[r2SCAN] ScCuAl (P-62m): enthalpy of formation = -0.49 eV atom⁻¹
[r2SCAN] Be2Ru (P63/mmc): enthalpy of formation = -0.34 eV atom⁻¹
[r2SCAN] Ca4PtGa3 (Pmm2): enthalpy of formation = -0.67 eV atom⁻¹
[r2SCAN+rVV10] Ba2SeS (R3m): enthalpy of formation = -2.34 eV atom⁻¹
[r2SCAN] GaCo2Ca2 (Immm): enthalpy of formation = -0.07 eV atom⁻¹
[r2SCAN] Al3Au4La2Si (P-4m2): enthalpy of formation = -0.78 eV atom⁻¹
[r2SCAN] CuRh2Y3 (P4/mmm): enthalpy of formation = -0.66 eV atom⁻¹
[r2SCAN] LaCaBaSbO6 (P-1): enthalpy of formation = -2.82 eV atom⁻¹
[r2SCAN] CdBaP4O12 (P21/c): enthalpy of formation = -2.46 eV atom⁻¹
[r2SCAN+rVV10] C12H22O4 (P-1): enthalpy of formation = -0.31 eV atom⁻¹
[r2SCAN] ScRh4Ga3 (R-3m): enthalpy of formation = -0.90 eV atom⁻¹
[r2SCAN] PtPd2Fe2 (Immm): enthalpy of formation = -0.22 eV atom⁻¹
[r2SCAN+rVV10] La6Sb2As3Se (C2/m): enthalpy of formation = -1.82 eV atom⁻¹
[r2SCAN] CuCo2FeN (P4/mmm): enthalpy of formation = 0.02 eV atom⁻¹
[r2SCAN+rVV10] AgSr2As (Fm-3m): enthalpy of formation = -0.82 eV atom⁻¹
[r2SCAN+U+rVV10] MoCr2O8 (Cmm2): enthalpy of formation = -1.70 eV atom⁻¹
[r2SCAN] RhLiRb2H6 (P-3m1): enthalpy of formation = -0.47 eV atom⁻¹
[r2SCAN] Zr4IrAu (P4/mmm): enthalpy of formation = -0.55 eV atom⁻¹
[r2SCAN] AlZnCu2 (P4/mmm): enthalpy of formation = -0.18 eV atom⁻¹
[r2SCAN+U] U2CrBa3O9 (Cm): enthalpy of formation = -3.27 eV atom⁻¹
[r2SCAN+rVV10] Na2H2P2O6·6H2O (C2/c): enthalpy of formation = -1.45 eV atom⁻¹
[r2SCAN] Sc3AgO (Cmcm): enthalpy of formation = -1.40 eV atom⁻¹
[r2SCAN] Ru5VNb2 (Pbam): enthalpy of formation = -0.31 eV atom⁻¹
[r2SCAN] PtAuIn (Pmc21): enthalpy of formation = -0.36 eV atom⁻¹